Calculated properties

crystal; space group; case; theory; remark; result
a-In-Ga-O (cation ratio In:Ga = 1:2); -; "Ga atom (bonded to 4 O; to 5 O without the defect; 2.17 Å from the defect) at an O vacancy holding two H (charge +2; as one H on metal and a hydroxyl; the missing O was bonded to 4 Ga; nearest metals Ga at 1.8 Å, Ga at 2.0 Å, Ga at 2.2 Å, Ga at 2.2 Å and Ga at 3.3 Å)"; DFT (r2SCAN); "such values missed their lab check; a learned potential made the glass"; "quadrupole coupling C_Q of ⁷¹Ga 15.7 MHz; field-gradient asymmetry η 0.30"
α-quartz SiO2; P3221; Mg on Si's site next to a vacancy of O, charge +1, spin 1/2, about C1 symmetry, nucleus: O with 2 Si at 1.60 to 1.63 Å, 2.51 Å from the atom with the most spin; hybrid DFT (HSE06); HSE06, which gave the structure, may spread the hole too far; net p spin on the atom (in its PAW sphere) 0.053 electrons
beta-gallium oxide; -; Fe at the Ga position (Fe_Ga), oct. Ga site, uncharged, 5 unpaired e⁻, defect conc. 1E20/cm³, direction-averaged; r2SCAN + T-matrix and Boltzmann transport; "this method missed its lab check; leaves out scattering by the defect's spin or reorientation; the change in the bonds probably reaches beyond the atoms calculated"; "lattice thermal conductivity at 300 K (with only the defect's mass change) 18.7 W/(m K); lattice thermal conductivity at 300 K (with only the defect's force-constant change) 18.6 W/(m K)"
Si(111) with a full monolayer of H in on-top sites; -; loss peak (mostly the Si-H stretch of SiH bonded to three Si) in the infrared difference spectrum (after less before, reacting groups only, field normal to the surface, 20 cm-1 line width) of the step Si-H* + HfCl4 → Si-HfCl3* + HCl, slab model with a cell area of 1.2 nm²; r2SCAN+rVV10; "not checked against measurements; this method's intensities are noisy on Si and Ge, and weak ones by twofold or more; the product may have lower forms"; infrared intensity lost (per cell, as that of one line of the same height) 15 km/mol
HCl on clean diamond(100) with an (2×1) reconstruction of unbuckled dimers; -; adsorbed without dissociation, 0.99/nm²; r2SCAN+rVV10; "this method missed its lab check; a lower magnetic state wasn't used; at best metastable, as a reacted form is lower in r2SCAN+rVV10"; adsorption energy (negative if bound) -0.24 eV
zincite (zinc oxide); -; vacancy–Cu complex (V_Zn–Cu_Zn), charge -1, spin 1, about Cs symmetry, nucleus: Zn with 4 O at 1.94 to 1.99 Å, 3.21 Å from the atom with the most spin, mean of 2 alike; r2SCAN on HSE06 geometries; the isotropic part lacks core polarization; "isotropic ⁶⁷Zn hyperfine coupling a -5.79 MHz; axial ⁶⁷Zn hyperfine coupling b (A∥ = a + 2b) -0.66 MHz"
abstraction reaction TaF5 + SiH3 → TaF4 + SiH3F in the gas phase; -; -; transition-state theory with Eckart tunneling on r2SCAN-D4//ωB97X-D3(BJ); "not checked against measurements; strong spin-orbit coupling is left out"; "log10 of the rate constant in cm³ molecule⁻¹ s⁻¹ (100 °C, high-pressure limit) -14.5; log10 of the rate constant in cm³ molecule⁻¹ s⁻¹ (200 °C, high-pressure limit) -14.3; log10 of the rate constant in cm³ molecule⁻¹ s⁻¹ (300 °C, high-pressure limit) -14.1; log10 of the rate constant in cm³ molecule⁻¹ s⁻¹ (400 °C, high-pressure limit) -13.9"
monoclinic hafnium oxide; P21/c; Co at the Hf position (Co_Hf), charge 0, spin 5/2, about C1 symmetry, nucleus: Hf with 7 O at 2.04 to 2.24 Å, 3.78 Å from the atom with the most spin; PBEsol on HSE06 geometries; "hardly checked against measurements for such a metal; a lower, rearranged state exists; the isotropic part lacks core polarization"; "isotropic ¹⁷⁷Hf hyperfine coupling a 5.75 MHz; axial ¹⁷⁷Hf hyperfine coupling b (A∥ = a + 2b) 0.65 MHz"
the gas-phase dissociation AlCl(NMe3)⁺ → AlCl + NMe3⁺; -; -; ωB97M-V//ωB97X-D3(BJ); not checked against measurements; dissociation energy at 0 K 1.35 eV
amorphous InGaZnO4 (cooled at 3 K/ps); -; "O atom (neighbours Ga at 1.83 Å (which has 4 O), Zn at 1.89 Å (4 O), Ga at 2.00 Å (4 O), In at 2.65 Å (6 O); 2.06 Å from the defect) at an O vacancy (charge +2; the missing O was bonded to 2 Ga and 1 Zn; nearest metals Ga at 1.9 Å, Zn at 1.9 Å, Ga at 2.0 Å, Zn at 3.2 Å and Zn at 3.3 Å), 1 eV broadening, energy scale calibrated to ZnO's measured peak"; r2SCAN with a full core hole; "not checked against measurements; a learned potential made the glass"; "peak cross-section of the O K-edge absorption (1st of 2 peaks) 1.22 Mb; peak cross-section of the O K-edge absorption (2nd of 2 peaks) 0.38 Mb"
rock-salt AlN co-doped with 16.7 at.% Ca and 16.7 at.% Ti (cation basis); -; fully relaxed, single Al32Ca8Ti8N48 SQS; DFT-PBEsol; the same calculation in r2SCAN+rVV10 missed its lab check; energy relative to the wurtzite phase 155.0 meV per formula unit
WSi2; I4/mmm; Ag migration by the vacancy mechanism, on Si's site, paired with a vacancy of Si; DFT (r2SCAN); "not checked against measurements; may not be converged with the cell's size"; solute-vacancy binding energy (positive if they attract) -0.37 eV
2H-tungsten diselenide; -; Ce at the W position (Ce_W); DD-RSH-CAM; not checked against measurements; "zero phonon line (electron capture at charge -1) 0.80 eV; relaxation energy (electron capture at charge -1) 0.05 eV; emission peak if radiative (electron capture at charge -1) 0.74 eV; emission width at 300 K (electron capture at charge -1) 0.13 eV"
amorphous In-Zn oxide (In:Zn = 1:1); -; "In atom (neighbours O at 2.16, 2.20, 2.22, 2.23 and 2.23 Å; H at 1.90 Å; nearest metal In at 3.19 Å; 1.9 Å from the defect) at an O vacancy holding two H (charge 0; as two H on metals; the missing O was bonded to 4 In; nearest metals In at 2.1 Å, In at 2.1 Å, In at 2.3 Å, In at 2.5 Å and In at 3.5 Å)"; HSE06 ΔSCF on r2SCAN geometries; "not checked against measurements; a learned potential made the glass; includes a lasting rearrangement of the glass"; core-level In 3d binding-energy shift (relative to its element's mean in the defect-free film) 0.09 eV
bare W(110) surface; -; ordered monolayer of the carboxylic acid C12H24O3 (R-COOH → RCOO* + ½ H2, R = 11-hydroxyundecyl), molecular coverage 4.04 nm⁻², 2 per periodic cell; BEEF-vdW on rev-vdW-DF2 geometries; not checked against measurements; "reaction energy per molecule (from the uncoated surface and the gas, negative if favourable) -2.46 eV; work function of the uncoated surface 5.05 eV"
bare anatase TiO2(101); -; ligand transfer O* + NbF5 → O-NbF4* + F*, which hands F to a top Ti atom (originally bonded to 5 O), in-plane supercell area: 1.55 nm2; HSE06-D3(BJ)//r2SCAN+rVV10; not checked against measurements; "adsorption energy before reaction (negative if bound) -2.04 eV; reaction energy (from the separated reactants to the product) -1.88 eV; reaction energy (from the separated reactants to the product, at the best site found) -2.02 eV"